Ca4Mg2BiAsSb2 [Pm] by DFT-HSE06 → E_form -0.99 eV/atom